DFT results

[r²SCAN] AsCoSc2 (Amm2, #38): longest distance from As to its first shell of neighbours = 2.834 Å
[r²SCAN] VNiAs (Pnma), +1% uniaxial strain along [100]: longest distance from As to its first shell of neighbours = 2.640 Å, mean transverse strain = -0.288 %
[HSE] AlAs2In5P4 (P1, #1), -0.5% biaxial strain parallel to (010): longest distance from As to its first shell of neighbours = 2.640 Å, strain normal to the (010) plane = 0.427 %
[HSE06+D3] C7H3F2As (P21/m), at 4 GPa: longest distance from As to its first shell of neighbours = 1.651 Å, change in volume = -21.98 %